Simulation summary

At the r2SCAN level, HfP$_2$S$_6$ (Fdd2) shows a mass density of 2.912 g/cc, a mean nearest-neighbor separation of 2.077 angstrom, an a-axis length of 7.971 angstrom, a cell length b of 11.43 angstrom, a c lattice constant of 21.67 angstrom and a mean distance d$_{avg}$ of the 6 nearest atoms from the Hf site of 2.546 angstrom. At the PBEsol level, Ge5SiN8 (I-4) (+2.4% biaxial strain in the (001) plane, other dimensions held) (remark: doubtful) shows a hole effective mass m$_h$* harmonically averaged over directions of 1.477 mₑ.